First-principles data

Formula; System; Method; Remark; Result
Q³ α-cristobalite SiO2(101) surface (4.9 SiOH nm⁻²); "band of the torsion of OH bonded to Si (the 3rd highest in wavenumber of 3 such; one mode per cell) at the reacting site after the step Si-O-H* + HfCl4 → Si-O-HfCl3* + HCl (earlier: SiCl4 binds at O-H and loses Cl as HCl, then H2O replaces the grafted group's Cl with OH, releasing HCl (three times)), supercell cross-section 1.6 nm²"; rev-vdW-DF2; "such values missed their lab check in r2SCAN+rVV10; the product may have lower forms; less sure, as it couples to atoms that were held"; harmonic frequency 480 cm⁻¹
Si0.5Ge0.5(100), with OH on each dimer's Si and H on its Ge, on alternate sides of the row; "band of the Si-O stretch of OH bonded to Si (mixed with the bend of OH bonded to Si; motion of the slab's own bonds; the lower in wavenumber of 2 such; 3 modes per cell) at the reacting site before the step O-H* + HfCl4 → O-HfCl3* + HCl, supercell cross-section 1.2 nm²"; GGA-PBEsol; one random arrangement of the alloy; harmonic band position averaged over modes with intensities as weights 782 cm⁻¹